With DFT (r2SCAN), we obtain for K$_2$CdPbO$_4$ (#10) an electron band mass of 0.37 m_e.
Calculations on Cd$_2$ZnSe$_2$Te (#156) with r²SCAN-L yield an electron band mass of 0.10 m_e.